First-principles data

Ni2SnO4 [Fd-3m] / PBEsol / bulk modulus K 185 GPa